Simulation summary

Pt(C6H5N3)(OH)(H2O)2⁺ (aq), square planar, singlet, ligand bound by 1 ring N, protonated at ring N; ligand, in any protonation state: benzotriazole by B3LYP-D4/C-PCM with 12 explicit outer waters → mean bond length from Pt to the ligand's ring N 1.985 Å, mean bond length from Pt to hydroxide 2.016 Å, mean bond length from Pt to water 2.072 Å, number of hydrogen bonds donated to the outer waters 5, number of hydrogen bonds accepted from the outer waters 4